Simulation summary

hydroxylated anatase TiO₂(001) with 4.7 terminal OH/nm², reaction O-H* + Ti(OMe)4 → O-Ti(OMe)3* + MeOH (first ligand exchange), 1.28 nm² cell | r2SCAN+rVV10 | d_Ti-O (new bond, final state): 1.92 Å